Computed values

When $\mathrm{Ru_{Zn}}$ in ZnTe (zinc telluride) is calculated with r2SCAN+rVV10 with HSE06 band edges (remark: a charge may not be stable), the most positive stable charge is 2 e.
When gaseous W(NH2) (name: amidotungsten) is calculated with ωB97M-V//ωB97X-D3(BJ) (remark: not checked against measurements), the anion vertical detachment energy is 1.02 eV.
When $\mathrm{Li_{i}}$ in m-hafnium oxide (net magnetization 1 μB (q = 0), 0 μB (q = -1)) is calculated with r2SCAN (remark: one charge is never the lowest (negative U); one charge would lose its carrier to a band; from an extrapolated curve; such values missed their lab check), the structural relaxation energy of the q = -1 state from the atomic positions of the q = 0 state is 0.54 eV and the Huang–Rhys S of the final charge state -1 after a vertical transition at the geometry of charge state 0 is 14.
When gaseous Sb(OMe)3 (name: trimethoxoantimony) is calculated with ωB97M-V without VV10//ωB97X-D3(BJ) (remark: not checked against measurements), the isotropic static electronic polarizability is 13.2 Å3.
We ran r2SCAN on NaZn$_{4}$Sb$_{3}$ (P6$_{3}$/mmc, No. 194) (r2SCAN-relaxed structure) (remark: its Fermi surface is small, so slight doping could change this greatly; it has a gap, or nearly one, in some functional, so may be no metal) and found that its Sharvin conductance per unit area through the (0001) plane is 0.00731 ×10¹⁵ S/m², its Sharvin conductance per unit area through the (10$\bar{1}$0) plane is 0.0230 ×10¹⁵ S/m², its Sharvin conductance per unit area through the (11$\bar{2}$0) plane is 0.0234 ×10¹⁵ S/m² and its Sharvin conductance per unit area through the (10$\bar{1}$1) plane is 0.0228 ×10¹⁵ S/m².
We ran ωB97X-D3(BJ) on gaseous Zn(OEt)⁻ (singlet, anion of: ethoxozinc) and found that its ZPE is 1.845 eV.
When wurtzite Al$_{0.67}$Sc$_{0.33}$N containing 12.5 at.% yttrium relative to total cations (zero pressure, one Al$_{26}$Sc$_{16}$Y$_{6}$N$_{48}$ SQS) is calculated with r2SCAN+rVV10, the mean in-plane Born effective charge of N (plane normal to c) is -2.86 e and the mean Z*$_{∥}$(N), parallel to c is -3.02 e.
We ran transition-state theory on r2SCAN-D4//PBE0-D3(BJ) on the gas-phase reaction SiF3(NHtBu) → SiF3(NH2) + Me2C=CH2 (remark: not checked against measurements) and found that its log10 of the high-pressure-limit unimolecular rate constant k∞ in s⁻¹ at 200 °C is -14.2, its log10 of the high-pressure-limit unimolecular rate constant k∞ in s⁻¹ at 300 °C is -9.3 and its log10 of the high-pressure-limit unimolecular rate constant k∞ in s⁻¹ at 400 °C is -5.9.
When $\mathrm{B_{Si}}$-$\mathrm{V_{Si}}$ in zincblende Si$_{0.5}$Ge$_{0.5}$ (F$\bar{4}$3m, No. 216) (an ordered alloy, charge 0, spin 1/2, about Cs symmetry, nucleus: Si with 4 Ge at 2.41 Å, 6.1 Å from the atom with the most spin) is calculated with HSE06 (remark: the isotropic part lacks core polarization), the ²⁹Si isotropic hyperfine coupling constant is -10.0 MHz and the silicon-29 dipolar hyperfine coupling constant (A∥ − A$_{iso}$)/2 is -1.81 MHz.
When the reaction B-C + NH3 → B-NH2 + H-C of one molecule with one B-C bond in amorphous SiBCN with 8 at.% H (Si$_{28}$B$_{24}$N$_{54}$C$_{8}$H$_{10}$ model) (lowest among the bonds of this kind examined) is calculated with r2SCAN+rVV10 (remark: this method missed its lab check on reaction energies; the glass is a bond-switching model; this glass's gap and easiest reactions may be those of defects), the energy of reaction from the separated gas molecule and glass, negative when energetically favored is -2.08 eV.
When CsCl-type AgCd (r2SCAN-relaxed structure) is calculated with r2SCAN + Boltzmann transport with a constant mean free path (remark: not checked against measurements; the lattice has imaginary phonons at 295 K in one or more functionals), the transverse orbital magnetoresistance ratio averaged over three axes for field times mean free path of 100 T nm is 0.75 %, the transverse orbital magnetoresistance ratio averaged over three axes for field times mean free path of 1000 T nm is 18 %, the longitudinal Lorentz-force magnetoresistance Δρ/ρ$_{0}$ (three-axis mean, B × mean free path = 100 T nm) is 0.19 % and the longitudinal Lorentz-force magnetoresistance Δρ/ρ$_{0}$ (three-axis mean, B × mean free path = 1000 T nm) is 6.7 %.
When monoclinic (P21/c) ZrO2 with Ca on 3.12% of the cation sites and compensating vacancies on 1.56% of the O sites (clamped to the polar phase's (001) plane at -2% biaxial strain, in its own lowest orientation, one quasi-random Zr31CaO63 cell) is calculated with r2SCAN+rVV10, the density ρ is 5.890 g cm⁻³ and the effective frequency of the polar phonons is 365 1/cm.
We ran r2SCAN on an O vacancy near the interface of the (001) face of monoclinic HfO$_{2}$ on amorphous SiO$_{2}$ (d = 0.6 Å from interface 2 into a-SiO$_{2}$, first shell 1 Hf / 1 Si) (remark: one site in one model; a metastable level in HSE06; the same calculation in HSE06 missed its lab check) and found that its +1/0 transition energy with respect to the valence-band top of monoclinic HfO$_{2}$ is 2.42 eV.
We ran r2SCAN+rVV10 on TaCl$_{5}$ adsorbed at the fluorinated (10$\bar{1}$0) face of wurtzite ZnO, 11.9 F per square nanometre (0.75 intact molecules per nm²) (remark: the surface is metastable, as it has a lower form; at best metastable, as a reacted form is lower in r2SCAN+rVV10; a bond of the surface opens) and found that its energy cost of deforming the surface to its adsorbed geometry is 2.53 eV, its energy cost of distorting the adsorbate from its free geometry to its adsorbed geometry is 1.26 eV, its E$_{int}$ between the deformed adsorbate and surface is -5.46 eV, its E$_{c}$^nl contribution to E$_{ads}$ is -0.55 eV, its ZPE change on adsorption is 0.03 eV and its harmonic wavenumber of the highest-frequency adsorbate mode is 413 1/cm.
When the gas-phase dissociative electron attachment e⁻ + HfCl3(SMe) → HfCl2(SMe)⁻ + Cl is calculated with B2GP-PLYP-D3(BJ)//ωB97X-D3(BJ) (remark: not checked against measurements; a ground state's spin is unsure), the E$_{th}$ (thermochemical, 0 K) is 4.26 eV.
When dissociative electron attachment to gas-phase GeH$_{2}$F$_{2}$ yielding GeH$_{2}$F⁻ + F is calculated with ωB97M-V//ωB97X-D3(BJ) (remark: not checked against measurements), the E$_{th}$ (thermochemical, 0 K) is 3.43 eV.
We ran HSE06 on r2SCAN geometries on an O atom (bonded to 2 Ga and 1 Zn; 3.09 Å from the defect) at interstitial H (charge -1; as a hydroxyl; nearest metals Ga at 2.4 Å, Zn at 2.5 Å, Zn at 2.5 Å, Zn at 2.9 Å and Ga at 3.1 Å) in InGaZnO$_{4}$ in a low-density amorphous state at 5.53 g/cm³ (remark: such values missed their lab check; a learned potential made the glass; it may ionize in a larger cell; metals trap two of the electrons, and in HSE06 such forms are almost never as stable as charge +1; includes a lasting rearrangement of the glass) and found that its ¹⁷O C_Q is 4.51 MHz.
We ran r2SCAN+rVV10//rev-vdW-DF2 on the elementary step CHCHO* + * → CHCO* + H* on Mo(111) (remark: the same calculation in rev-vdW-DF2 missed its lab check) and found that its forward barrier E$_{a}$,fwd, referenced to the adsorbed reactant is 0.41 eV.
We ran HSE06 on $\mathrm{Cu_{Si}}$ in sinoite (disilicon dinitride oxide) (charge +1, spin 2, about C1 symmetry, nucleus: Si with 1 O at 1.61 Å and 3 N at 1.70 to 1.76 Å, 3.0 Å from the atom with the most spin) (remark: the isotropic part lacks core polarization) and found that its ²⁹Si principal hyperfine coupling constant (smallest in magnitude) is 7.53 MHz, its middle principal silicon-29 HFC value by magnitude is 7.86 MHz and its ²⁹Si principal hyperfine coupling constant of largest magnitude is 8.25 MHz.
When an O atom (bonded to 1 In and 2 Zn; to 2 In and 2 Zn without the defect; 3.47 Å from the defect) at interstitial H (charge +1; as a hydroxyl; nearest metals Zn at 2.3 Å, Zn at 2.4 Å, Ga at 2.5 Å, In at 2.9 Å and In at 2.9 Å) in amorphous oxide with a metal composition of In:Ga:Zn = 2:1:3 is calculated with r2SCAN (remark: such values missed their lab check; a learned potential made the glass; the sign means little, as η is near 1), the ¹⁷O C_Q is -2.59 MHz and the asymmetry parameter η of the electric field gradient tensor is 0.97.
When the reaction Rh(acac)(cod)(g) + 53/2 N2O(g) → Rh(s) + 13 CO2(g) + 7 H2(g) + 53/2 N2(g) + 5/2 H2O(g) (acac: acetylacetonate, cod: 1,5-cyclooctadiene) is calculated with rev-vdW-DF2 (remark: this method missed its lab check, putting depositions too far uphill), the reaction energy (electronic) is -59.36 eV, the Gibbs free energy of reaction at 200 °C and 1 bar partial pressure of each gas is -76.61 eV, the Gibbs free energy of reaction at 300 °C and 1 bar partial pressure of each gas is -79.68 eV and the Gibbs free energy of reaction at 400 °C and 1 bar partial pressure of each gas is -82.80 eV.
We ran RPBE + a wind-force scattering model on the migration of a substitutional Ga impurity atom into a neighboring V_Ta in Ta (tantalum) (Im$\bar{3}$m, No. 229) (jump vector (0.5, 0.5, 0.5) in fractional coordinates, jump length 2.86 Å) (remark: the same calculation in r2SCAN missed its lab check; its sign is often wrong in transition metals) and found that its electron-wind coefficient K = Z*$_{wind}$ ρ for current along the jump (negative for a push along the electron flow) is 85 micro-ohm cm.
When the ligand transfer O* + Hacnac → O-H* + acnac* (acnac = 4-iminopent-2-en-2-olate), which hands acnac to a top Zr atom (originally bonded to 6 O) on clean m-ZrO$_{2}$($\bar{1}$11) (surface area of 1.33 nm² per cell) is calculated with transition-state theory on r2SCAN+rVV10 (remark: not checked against measurements; the barrier may be largely the molecule's release from another site), the log10 of the unimolecular rate constant in s⁻¹ at 150 °C, adsorbed state to transition state is 9.3, the log10 of the unimolecular rate constant in s⁻¹ at 250 °C, adsorbed state to transition state is 10.0 and the log10 of the unimolecular rate constant in s⁻¹ at 350 °C, adsorbed state to transition state is 10.4.
We ran rev-vdW-DF2 on the reaction CH3NH2* → CH3NH* + H* on Ru(0001) and found that its stretched N-H bond length in the TS geometry (bond breaking) is 1.42 angstrom, its ν$_{imag}$ of the transition state (magnitude, slab frozen) is 1190 1/cm, its net QTAIM charge on the adsorbate in the transition state is -0.10 e and its ZPE(TS) − ZPE(reactant state) is -0.20 eV.